Calculated properties

According to r²SCAN, Ca2YBiO6 (R3) (at 300 K) has a frequency below which heat is carried in 100 nm grains (50%) of 77 cm-1 and a frequency below which heat is carried in 100 nm grains (90%) of 189 cm-1.

According to r2SCAN+rVV10, the zinc manganese gallium selenide ZnMnGa4Se8 (P-4) has a formation energy of -0.77 eV/atom.